According to r2SCAN, Y4ScSi3 (P-31m, no. 162) has a magnetization M of 0.0 μB/atom.
According to r2SCAN, Ba3Ti2GeO9 (P-3m1) has a magnetization M of 0.0 μB/atom.
According to r2SCAN, Sr2NbN3 (Cmc21) has a magnetization M of 0.0 μB/atom.
According to r2SCAN+rVV10, LaOI (P4/nmm) has a magnetization M of 0.0 μB/atom.
At the r2SCAN+rVV10 level, ZrSn (Fm-3m) shows a magnetization M of 0.0 μB/atom.
According to r2SCAN, ScCuBe4 (P6222) has a magnetization M of 0.0 μB/atom.
At the r2SCAN level, LuNiBC (P4/nmm) shows a magnetization M of 0.0 μB/atom.
At the PBEsol level, BaCuSb (P-6m2, no. 187) shows a magnetization M of 0.0 μB/atom.
At the r2SCAN+rVV10 level, Na3HTe (P63/mmc, no. 194) shows a magnetization M of 0.0 μB/atom.
At the r2SCAN level, chalcopyrite-type CuPN2 shows a magnetization M of 0.0 μB/atom.
According to r2SCAN, CdSb2O6 (P-31m) has a magnetization M of 0.0 μB/atom.
At the r2SCAN level, BaGa2Te4 (Cccm, no. 66) shows a magnetization M of 0.0 μB/atom.
According to r2SCAN+rVV10, Rb2MgBr4 (I4/mmm) has a magnetization M of 0.0 μB/atom.
At the r2SCAN level, RbLiO (P4/nmm, no. 129) shows a magnetization M of 0.0 μB/atom.
According to r2SCAN+rVV10, SrHgC4 (P6/mmm, no. 191) has a magnetization M of 0.0 μB/atom.
At the r2SCAN level, CaTaO3(OH) (Pc, no. 7) shows a magnetization M of 0.0 μB/atom.
At the r2SCAN+rVV10 level, HgGaBSe4 (Pc, no. 7) shows a magnetization M of 0.0 μB/atom.
According to vdW-DF-cx, TlInCl2 (C2/m, no. 12) has a magnetization M of 0.0 μB/atom.
According to r2SCAN+U, α-Sr2VO4 (I4/mmm) has a magnetization M of 0.0 μB/atom.
According to r2SCAN, TiTaB4 (Immm, no. 71) has a magnetization M of 0.0 μB/atom.
According to r2SCAN, MgIrSn4 (I4/mcm, no. 140) has a magnetization M of 0.0 μB/atom.
At the r2SCAN level, CaZnSi2 (Cmcm, no. 63) shows a magnetization M of 0.0 μB/atom.
According to r2SCAN+rVV10, dilithium tungstate(IV) has a magnetization M of 0.0 μB/atom.
According to r2SCAN+rVV10, PdTa2S6 (C2/m) has a magnetization M of 0.0 μB/atom.
According to r2SCAN, BaPdSn2Bi (I4mm, no. 107) has a magnetization M of 0.0 μB/atom.
At the r2SCAN level, MgZn12 (C2/m, no. 12) shows a magnetization M of 0.0 μB/atom.
At the r2SCAN level, AgGaTeSe (Pmm2, no. 25) shows a magnetization M of 0.0 μB/atom.
At the r2SCAN+rVV10 level, SeO2 (P41212) shows a magnetization M of 0.0 μB/atom.
At the r2SCAN+rVV10 level, Y2B3C2 (Cmmm, no. 65) shows a magnetization M of 0.0 μB/atom.
According to r2SCAN, NaCo(CO3)2 (R-3, no. 148) has a magnetization M of 0.0 μB/atom.
At the r2SCAN+rVV10 level, InSiTe3 (R-3) shows a magnetization M of 0.0 μB/atom.
At the r2SCAN level, BaHfV2O8 (C2/m, no. 12) shows a magnetization M of 0.0 μB/atom.